Simulation summary

crystal  space group  system  functional  remark  γ_surf [J m-2]  experiment
orthorhombic Ge1 O4 Sn1(100) surface  Pmmm  film 7.6 angstroms in thickness  TPSS  doubtful: it includes the strain energy of another functional's geometry  1.84  -
Na5BrI4  I4/mmm  (110) surface, 12.7 Å film  HSE06 hybrid DFT  -  0.09  -
Cs2TaBr6  P-3m1  (0001) surface, 18.8 Å film  PET-OMat-S (machine-learned potential)  -  0.01  -
monoclinic Cd3 Hg1 S3 Se1(010) surface  Cm  film 8.4 angstroms in thickness  DFT-LDA  doubtful: it includes the strain energy of another functional's geometry  0.45  -
hexagonal C3 Ca3 Se1(112̄0) surface  P6̄m2  film 10.1 angstroms in thickness  r2SCAN meta-GGA  -  0.95  -
monoclinic As2 Cd1(001) surface  P2₁/c  film 8.2 angstroms in thickness  GGA-PBEsol  -  0.44  -
monoclinic Ir1 Mg2 Zn2(110) surface  C2/c  film 8.5 angstroms in thickness  PET-OMAD-S (machine-learned potential)  -  1.10  -
tetragonal Cu1 Nb1 Ru1(110) surface  I4mm  film 6.8 angstroms in thickness  SevenNet-l3i5 (machine-learned potential)  -  1.98  -
hexagonal In3 Rh1 Sn2 Sr3(101̄0) surface  P6̄2m  film 13.3 angstroms in thickness  HISS  doubtful: it includes the strain energy of another functional's geometry  0.69  -
hexagonal Ag3 Ga3 In1(0001) surface  P6₃/mmc  film 9.5 angstroms in thickness  r2SCAN meta-GGA  -  0.50  -
rhombohedral Au1 Mg4 Pd1 Pt2(101̄0) surface  R3̄m  film 5.2 angstroms in thickness  HSE06 hybrid DFT  doubtful: it includes the strain energy of another functional's geometry  1.27  -
fcc Co(111) surface  -  film 10.0 angstroms in thickness  DFT-LDA  -  2.73  Co (Fm-3m): mean surface energy = 2.282 J/m² (high temperature, near melting point)
Sr2HgGe  Fm-3m  (110) surface, 5.5 Å film  PET-OMAD-S (machine-learned potential)  -  0.48  -
cubic In1 Y2 Zn1(110) surface  Fm3̄m  film 5.1 angstroms in thickness  DFT-LDA  doubtful: it includes the strain energy of another functional's geometry  1.24  -
Ag2Pd3Sn  C2/m  (010) surface, 4.2 Å film  r2SCAN meta-GGA  -  1.21  -
rhombohedral Co1 Fe6(0001) surface  R3̄m  film 17.0 angstroms in thickness  HISS  doubtful: it includes the strain energy of another functional's geometry  2.09  -
orthorhombic Al3 As2 P1(110) surface  Cmc2₁  film 11.9 angstroms in thickness  HSE06 hybrid DFT  -  0.79  -
orthorhombic C1 Hf2 Ni1(001) surface  Cmcm  film 5.1 angstroms in thickness  vdW-DF3-opt2  doubtful: it includes the strain energy of another functional's geometry  2.90  -
monoclinic Ag1 Co1 Y4(110) surface  C2/c  film 13.5 angstroms in thickness  rMS-RPBEl  doubtful: it includes the strain energy of another functional's geometry  0.80  -
orthorhombic Ir3 Mg2 Zn3(010) surface  Amm2  film 17.8 angstroms in thickness  HSE06 hybrid DFT  doubtful: it includes the strain energy of another functional's geometry  1.54  -
MgNbPt2  P4/mmm  (110) surface, 8.1 Å film  HSE06 hybrid DFT  doubtful: it includes the strain energy of another functional's geometry  2.13  -
tetragonal Cu1 Pd2 Ta1(110) surface  P4/mmm  film 4.0 angstroms in thickness  DFT-LDA  doubtful: it includes the strain energy of another functional's geometry  2.33  -
Mg2Ag2In  P4/mbm  (100) surface, 11.3 Å film  BLYP  doubtful: it includes the strain energy of another functional's geometry  0.44  -
trigonal Bi1 F3(0001) surface  P3̄c1  film 7.2 angstroms in thickness  r2SCAN+SOC  -  0.38  -
tetragonal Ru2 Ta1(001) surface  I4₁/amd  film 18.0 angstroms in thickness  HSE06 hybrid DFT  doubtful: it includes the strain energy of another functional's geometry  2.83  -
Co2PdNi  P-6m2  (11-20) surface, 3.8 Å film  SevenNet-0 (machine-learned potential)  -  2.02  -
orthorhombic Au1 Bi2 Sn1(100) surface  Pmmn  film 7.8 angstroms in thickness  r2SCAN+SOC  doubtful: it includes the strain energy of another functional's geometry  0.40  -
tetragonal Sr1 Te3(100) surface  P4̄2₁m  film 7.8 angstroms in thickness  PET-OMat-S (machine-learned potential)  -  0.01  -
Ca2Pd3  Cmce  (110) surface, 4.7 Å film  r2SCAN+rVV10  -  1.35  -
monoclinic Pd8 Pt2 Sn1(001) surface  C2/m  film 17.8 angstroms in thickness  HSE06 hybrid DFT  doubtful: it includes the strain energy of another functional's geometry  1.85  -
Hf4Rh3Zn  I4/mmm  (100) surface, 9.2 Å film  r2SCAN meta-GGA  -  1.62  -
tetragonal Hf5 Pd3(110) surface  P4/mmm  film 9.1 angstroms in thickness  r2SCAN+SOC  doubtful: it includes the strain energy of another functional's geometry  1.85  -